Simulation summary

Within ωB97M-V//r2SCAN+rVV10, ClF3 adsorbed on dried amorphous SiO2, with strained, exposed Si and 1.4 free OH per nm² (coverage 0.69 per nm², intact) (remark: the same calculation in r2SCAN+rVV10 missed its lab check; one small patch, and a learned potential made the glass; the surface is metastable, as it has a lower form; at best metastable, as a reacted form is lower in r2SCAN+rVV10) is found to have an adsorption energy (negative if bound) of -0.60 eV.